hydroxylated monoclinic HfO₂(001), with 7.6 bridging OH per nm², etch step *Hf + *OH + HF(g) + NH3(g) → *Hf-F + H2O(g) + NH3(g) (HF turning OH into H2O, with NH3 as the proton's relay), 1.06 nm² surface cell / r2SCAN+rVV10 (remark: the saddle covers only a later part of the step) / O-Hf interatomic distance at the saddle point, longer of two bonds the reaction breaks: 3.18 angstrom / minimum possible magnitude of the TS imaginary frequency: 338 1/cm